First-principles data

Compound & Space group & Theory & Superconducting transition temperature from anisotropic Eliashberg theory with the r2SCAN functional [K] \\
\hline
Sc2TiN3 & I4/mmm & anisotropic Eliashberg theory in r2SCAN & 10.6 \\
MoB & I41/amd & anisotropic Eliashberg theory in r2SCAN & 0.7 \\
beta-divanadium nitride & - & anisotropic Eliashberg theory in r2SCAN & 1.3 \\
Pd2In3 & P-3m1, No. 164 & anisotropic Eliashberg theory in r2SCAN & 0.0 \\